Computed values

At the LAK on r²SCAN geometries level, an O atom (bonded to 1 In and 3 Zn; 2.91 Å from the defect) at interstitial H (charge -1; as a hydroxyl; nearest metals Zn at 2.5 Å, Zn at 2.8 Å, In at 2.8 Å, In at 2.8 Å and Zn at 2.8 Å) in amorphous 5:1:3 indium-gallium-zinc oxide (remark: such values missed their lab check; a learned potential made the glass; it may ionize in a larger cell; metals trap two of the electrons, and in HSE06 such forms are almost never as stable as charge +1; includes a lasting rearrangement of the glass) shows an electric quadrupole coupling constant C_Q of the O-17 nucleus of 1.76 MHz.
At the HSE06 on r²SCAN geometries level, an O atom (bonded to 3 Ga; to 3 Ga and 1 Zn without the defect; 3.39 Å from the defect) at interstitial H (charge +1; as a hydroxyl; nearest metals Ga at 2.4 Å, Ga at 2.4 Å, Ga at 2.6 Å, Ga at 2.9 Å and Ga at 2.9 Å) in amorphous Ga-Zn oxide (Ga:Zn = 2:1) (remark: such values missed their lab check; a learned potential made the glass; includes a lasting rearrangement of the glass) shows an electric quadrupole coupling constant C_Q of the O-17 nucleus of 4.82 MHz.
According to LAK on r²SCAN geometries, an O atom (bonded to 2 In and 1 Ga; 3.62 Å from the defect) at an O vacancy (charge 0; the missing O was bonded to 3 In and 1 Ga; nearest metals In at 1.7 Å, Ga at 2.1 Å, In at 2.3 Å, In at 2.4 Å and Ga at 3.0 Å) in amorphous In-Ga-O with In:Ga = 1:2 (remark: such values missed their lab check; a learned potential made the glass) has an electric quadrupole coupling constant C_Q of the O-17 nucleus of 4.06 MHz.
According to HSE06 on r²SCAN geometries, an O atom (of a hydroxyl; neighbours Ga at 1.90 Å (which has 5 O), In at 2.08 Å (5 O); H at 0.966 Å; 0.97 Å from the defect) at interstitial H (charge +1; as a hydroxyl; nearest metals In at 2.5 Å, Ga at 2.5 Å, Ga at 2.7 Å, Ga at 3.1 Å and Ga at 3.1 Å) in amorphous In-Ga oxide (In:Ga = 1:1) (remark: such values missed their lab check; a learned potential made the glass; includes a lasting rearrangement of the glass; the sign means little, as η is near 1) has an electric quadrupole coupling constant C_Q of the O-17 nucleus of -6.89 MHz and an EFG tensor asymmetry of 0.92.
According to HSE06 on r²SCAN geometries, an O atom (bonded to 1 Ga and 2 Zn; 3.41 Å from the defect) at interstitial H (charge -1; as a hydroxyl; nearest metals Ga at 2.5 Å, Zn at 2.6 Å, Ga at 2.7 Å, Zn at 2.7 Å and Zn at 2.7 Å) in amorphous Ga-Zn oxide (Ga:Zn = 1:2) (remark: such values missed their lab check; a learned potential made the glass; metals trap two of the electrons, and in HSE06 such forms are almost never as stable as charge +1) has an electric quadrupole coupling constant C_Q of the O-17 nucleus of 4.21 MHz.
At the HSE06 on r²SCAN geometries level, an O atom (bonded to 1 In, 1 Ga and 1 Zn; 3.67 Å from the defect) at an O vacancy (charge +2; the missing O was bonded to 1 In and 2 Ga; nearest metals In at 1.9 Å, Ga at 2.5 Å, Ga at 2.6 Å, Ga at 3.0 Å and Ga at 3.3 Å) in amorphous 2:3:1 indium-gallium-zinc oxide (remark: such values missed their lab check; a learned potential made the glass) shows an electric quadrupole coupling constant C_Q of the O-17 nucleus of 5.17 MHz.
According to r²SCAN, an O atom (bonded to 1 In, 1 Ga and 1 Zn; 2.95 Å from the defect) at an O vacancy (charge 0; the missing O was bonded to 3 In and 1 Ga; nearest metals In at 1.5 Å, Ga at 1.8 Å, In at 2.3 Å, In at 2.4 Å and Zn at 3.0 Å) in amorphous 3:1:2 indium-gallium-zinc oxide (remark: such values missed their lab check; a learned potential made the glass; it may ionize in a larger cell) has an electric quadrupole coupling constant C_Q of the O-17 nucleus of 5.90 MHz and an EFG tensor asymmetry of 0.23.
At the HSE06 on r²SCAN geometries level, an O atom (bonded to 3 Ga; 3.12 Å from the defect) at an O vacancy with one H 2.4 Å away (charge -1; as H on metal; the missing O was bonded to 3 Ga; the metals nearest to the vacant site are Ga at 1.4 Å, Zn at 2.0 Å, Ga at 2.3 Å, Zn at 3.0 Å and Ga at 3.2 Å) in amorphous 1:2:1 indium-gallium-zinc oxide (remark: such values missed their lab check; a learned potential made the glass; metals trap two of the electrons, and in HSE06 such forms are almost never as stable as charge +1) shows an electric quadrupole coupling constant C_Q of the O-17 nucleus of 5.56 MHz.
According to r²SCAN, an O atom (bonded to 1 In and 2 Ga; 3.03 Å from the defect) at an O vacancy holding one H (charge +1; as H on metal; the missing O was bonded to 1 In and 2 Ga; nearest metals Ga at 1.8 Å, In at 2.3 Å, Ga at 3.0 Å, Ga at 3.6 Å and Ga at 3.7 Å) in amorphous In-Ga-O with In:Ga = 1:5 (remark: such values missed their lab check; a learned potential made the glass; includes a lasting rearrangement of the glass) has an electric quadrupole coupling constant C_Q of the O-17 nucleus of 3.72 MHz and an EFG tensor asymmetry of 0.45.
At the r²SCAN level, an O atom (bonded to 1 In and 3 Zn; 2.79 Å from the defect) at an O vacancy with one H 2.2 Å away (charge -1; as H on metal; the missing O was bonded to 1 In and 3 Zn; the metals nearest to the vacant site are Zn at 1.5 Å, In at 1.9 Å, Zn at 2.4 Å, Zn at 2.5 Å and Zn at 3.7 Å) in amorphous 2:1:2 indium-gallium-zinc oxide (remark: such values missed their lab check; a learned potential made the glass; metals trap two of the electrons, and in HSE06 such forms are almost never as stable as charge +1) shows an electric quadrupole coupling constant C_Q of the O-17 nucleus of 4.48 MHz and an EFG tensor asymmetry of 0.46.
At the LAK on r²SCAN geometries level, an O atom (bonded to 3 In and 1 Zn; 2.91 Å from the defect) at an O vacancy (charge +2; the missing O was bonded to 3 In; nearest metals In at 2.3 Å, In at 2.5 Å, In at 3.0 Å, In at 3.6 Å and In at 3.7 Å) in amorphous In-Zn-O with In:Zn = 5:1 (remark: such values missed their lab check; a learned potential made the glass; includes a lasting rearrangement of the glass; the sign means little, as η is near 1) shows an electric quadrupole coupling constant C_Q of the O-17 nucleus of 1.89 MHz.
At the LAK on r²SCAN geometries level, an O atom (bonded to 1 Ga and 3 Zn; 3.08 Å from the defect) at an O vacancy holding one H (charge +1; as H on metal; the missing O was bonded to 4 Zn; nearest metals Zn at 1.9 Å, Zn at 2.0 Å, Zn at 2.0 Å, Zn at 2.4 Å and Zn at 3.1 Å) in amorphous Ga-Zn-O with Ga:Zn = 1:5 (remark: such values missed their lab check; a learned potential made the glass) shows an electric quadrupole coupling constant C_Q of the O-17 nucleus of 5.04 MHz.
According to HSE06 on r²SCAN geometries, an O atom (bonded to 2 In and 2 Ga; 2.88 Å from the defect) at interstitial H (charge -1; as a hydroxyl; nearest metals Ga at 2.5 Å, In at 2.7 Å, In at 2.8 Å, In at 3.0 Å and In at 3.1 Å) in amorphous In-Ga-O with In:Ga = 2:1 (remark: such values missed their lab check; a learned potential made the glass; it may ionize in a larger cell; metals trap two of the electrons, and in HSE06 such forms are almost never as stable as charge +1; includes a lasting rearrangement of the glass) has an electric quadrupole coupling constant C_Q of the O-17 nucleus of 1.76 MHz.
According to HSE06 on r²SCAN geometries, an O atom (bonded to 1 In and 3 Zn; to 1 In and 4 Zn without the defect; 3.28 Å from the defect) at an O vacancy holding one H (charge -1; as H on metal; the missing O was bonded to 1 In and 3 Zn; nearest metals Zn at 1.9 Å, Zn at 2.0 Å, Zn at 2.1 Å, In at 2.2 Å and Zn at 3.1 Å) in amorphous In-Zn-O with In:Zn = 1:3 (remark: such values missed their lab check; a learned potential made the glass; it may ionize in a larger cell; metals trap two of the electrons, and in HSE06 such forms are almost never as stable as charge +1) has an electric quadrupole coupling constant C_Q of the O-17 nucleus of 2.02 MHz.
According to LAK on r²SCAN geometries, an O atom (bonded to 3 In at 2.05 to 2.08 Å) in amorphous In$_2$O$_3$ (defect-free, melt-quenched sample 5) (remark: such values missed their lab check; a learned potential made the glass) has an electric quadrupole coupling constant C_Q of the O-17 nucleus of 4.46 MHz.
According to HSE06 on r²SCAN geometries, an O atom (bonded to 3 Ga; 2.89 Å from the defect) at interstitial H (charge -1; as a hydroxyl; nearest metals Ga at 2.4 Å, Ga at 2.4 Å, Ga at 2.9 Å, Ga at 3.3 Å and Ga at 3.4 Å) in amorphous Ga2O3 (remark: such values missed their lab check; a learned potential made the glass; metals trap two of the electrons; includes a lasting rearrangement of the glass) has an electric quadrupole coupling constant C_Q of the O-17 nucleus of 4.57 MHz.
According to HSE06 on r²SCAN geometries, an O atom (bonded to 2 In and 1 Ga; 3.95 Å from the defect) at interstitial H (charge +1; as a hydroxyl; nearest metals Zn at 2.4 Å, Zn at 2.5 Å, In at 2.5 Å, Ga at 2.7 Å and In at 2.7 Å) in amorphous 2:1:3 indium-gallium-zinc oxide (remark: such values missed their lab check; a learned potential made the glass; includes a lasting rearrangement of the glass) has an electric quadrupole coupling constant C_Q of the O-17 nucleus of 4.42 MHz.
At the LAK on r²SCAN geometries level, an O atom (bonded to 4 In; 2.91 Å from the defect) at interstitial H (charge -1; as H on metal; nearest metals In at 1.8 Å, In at 1.9 Å, Ga at 2.8 Å, In at 3.1 Å and In at 3.4 Å) in amorphous In-Ga-O with In:Ga = 3:1 (remark: such values missed their lab check; a learned potential made the glass; usually not the lowest form at this charge) shows an electric quadrupole coupling constant C_Q of the O-17 nucleus of 2.32 MHz.
At the HSE06 on r²SCAN geometries level, an O atom (bonded to 3 Ga; 3.95 Å from the defect) at interstitial H (charge -1; as a hydroxyl; nearest metals Zn at 2.4 Å, Ga at 2.5 Å, In at 2.6 Å, Zn at 2.7 Å and Zn at 2.7 Å) in amorphous 1:4:1 indium-gallium-zinc oxide (remark: such values missed their lab check; a learned potential made the glass; it may ionize in a larger cell; metals trap two of the electrons, and in HSE06 such forms are almost never as stable as charge +1) shows an electric quadrupole coupling constant C_Q of the O-17 nucleus of 4.40 MHz.
At the r²SCAN with semicore states level, an O atom (bonded to 3 Ga and 1 Zn at 1.87 to 2.42 Å) in amorphous Ga-Zn-O with Ga:Zn = 5:1 (defect-free, melt-quenched sample 6) (remark: such values missed their lab check; a learned potential made the glass) shows an electric quadrupole coupling constant C_Q of the O-17 nucleus of 4.76 MHz.
According to LAK on r²SCAN geometries, an O atom (bonded to 4 Zn at 1.88 to 2.09 Å) in amorphous In-Zn-O with In:Zn = 1:5 (defect-free, melt-quenched sample 4) (remark: such values missed their lab check; a learned potential made the glass) has an electric quadrupole coupling constant C_Q of the O-17 nucleus of 2.98 MHz.
At the HSE06 on r²SCAN geometries level, an O atom (bonded to 2 In and 1 Ga; 3.98 Å from the defect) at interstitial H (charge -1; as a hydroxyl; nearest metals Ga at 2.4 Å, In at 2.5 Å, In at 2.8 Å, In at 3.0 Å and In at 3.6 Å) in amorphous 3:2:1 indium-gallium-zinc oxide (remark: such values missed their lab check; a learned potential made the glass; it may ionize in a larger cell; metals trap two of the electrons, and in HSE06 such forms are almost never as stable as charge +1) shows an electric quadrupole coupling constant C_Q of the O-17 nucleus of 5.81 MHz.
According to r²SCAN with semicore states, an O atom (bonded to 2 In and 1 Zn at 1.97 to 2.20 Å) in amorphous 3:1:1 indium-gallium-zinc oxide (defect-free, melt-quenched sample 5) (remark: such values missed their lab check; a learned potential made the glass) has an electric quadrupole coupling constant C_Q of the O-17 nucleus of -4.10 MHz.
According to LAK on r²SCAN geometries, an O atom (bonded to 1 In and 3 Zn at 1.99 to 2.21 Å) in amorphous 1:1:4 indium-gallium-zinc oxide (defect-free, melt-quenched sample 6) (remark: such values missed their lab check; a learned potential made the glass) has an electric quadrupole coupling constant C_Q of the O-17 nucleus of -2.57 MHz.